First-principles data

Ag2NiSn (space group P4/nmm), Cd substituting for Ag (13-fold site), 25% Cd by DFT (LDA) => electronic density of states near the Fermi level (within about 0.4 eV) 0.427 states/eV per atom